{"compound": "tetragonal Sn2PdMg2", "space_group": "I41/amd", "method": "vdW-DF2", "computed band gap [eV]": 0.00}
{"compound": "tetragonal Ga3Ni2Mn", "space_group": "P4/mmm", "method": "DFT-r2SCAN", "computed band gap [eV]": 0.00}
{"compound": "monoclinic Sr4Al2Ge2BiAs", "space_group": "Pm", "method": "HSEsol", "computed band gap [eV]": 0.00}
{"compound": "monoclinic Co3RbO6", "space_group": "C2/m", "system": "(010) surface plane, thickness t = 16.8 Å", "method": "DFT-HSE06", "computed band gap [eV]": 0.00}
{"compound": "monoclinic Ga4Zn2Ag5", "space_group": "C2/m", "system": "(100) surface plane, thickness t = 9.2 Å", "method": "DFT-r2SCAN", "computed band gap [eV]": 0.00}
{"compound": "HgI2", "space_group": "I41/amd", "system": "sheet, 2 layers", "method": "PBEsol+D3(BJ)", "computed band gap [eV]": 1.56, "measured": "bulk HgI2 (red tetragonal, P42/nmc): band gap 2.1 eV (300 K)"}
{"compound": "trigonal Cu2ScYO4", "space_group": "P-3m1", "system": "(11-20) surface plane, thickness t = 6.7 Å", "method": "HISS", "computed band gap [eV]": 3.98}
{"compound": "tetragonal ZnAgPO4", "space_group": "I-4", "method": "DFT-HSE06", "computed band gap [eV]": 3.81}
{"compound": "orthorhombic Ag2Ba2AsSb", "space_group": "Amm2", "method": "DFT-r2SCAN", "remark": "doubtful: the gap is so narrow that the bands may be crossed or inverted", "computed band gap [eV]": 0.08}
{"compound": "tetragonal BeCN2", "space_group": "I-4m2", "method": "DFT-HSE06", "computed band gap [eV]": 4.91}
{"compound": "SrRu2Ge2", "space_group": "I4/mmm", "system": "(101) surface, 7.9 Å film", "method": "PBEsol+DMFT", "computed band gap [eV]": 0.00}
{"compound": "hexagonal VTa3N4", "space_group": "P-6m2", "system": "(11-20) surface plane, thickness t = 4.3 Å", "method": "DFT-r2SCAN", "computed band gap [eV]": 0.00}
{"compound": "hexagonal Cu3Co2Ti3", "space_group": "P-62m", "method": "DFT-HSE06", "computed band gap [eV]": 0.00}
{"compound": "K2NiF4-type CoK2F4", "method": "DFT-HSE06", "remark": "doubtful: the run may have ended in a false, metastable or unconverged electronic or spin state", "computed band gap [eV]": 0.00}
{"compound": "monoclinic ZnMgBe2Ge4N8", "space_group": "Pm", "method": "SCAN", "computed band gap [eV]": 2.11}
{"compound": "PtAg2Cu4", "space_group": "R3m", "system": "(11-20) surface, 4.1 Å film", "method": "HISS", "computed band gap [eV]": 0.00}
{"compound": "cubic BaSiF6", "space_group": "Fm-3m", "method": "DFT-HSE06", "computed band gap [eV]": 9.04}
{"compound": "tetragonal Ni2Ta3Ru3", "space_group": "P4mm", "method": "r²SCAN+rVV10", "computed band gap [eV]": 0.00}
{"compound": "LaAuAl", "space_group": "Imm2", "system": "(100) surface, 9.2 Å film", "method": "HSE12s", "computed band gap [eV]": 0.00}
{"compound": "tetragonal Bi3Pd4", "space_group": "I4/mmm", "system": "(101) surface plane, thickness t = 10.4 Å", "method": "DFT-HSE06", "computed band gap [eV]": 0.00}
{"compound": "tetragonal ZnPt2Rh", "space_group": "I4/mmm", "system": "(100) surface plane, thickness t = 3.8 Å", "method": "HSEsol", "computed band gap [eV]": 0.00}
{"compound": "InSbSe2", "space_group": "R-3m", "system": "(11-20) surface, 14.6 Å film", "method": "TASK", "computed band gap [eV]": 0.00}
{"compound": "Cu4NiPd", "system": "(110) thin film, around 9 angstroms thick, outermost copper swapped out for gold", "method": "vdW-DF", "computed band gap [eV]": 0.00}
{"compound": "tetragonal Al5Ni2Co3", "space_group": "P4/mmm", "method": "DFT-r2SCAN", "computed band gap [eV]": 0.00}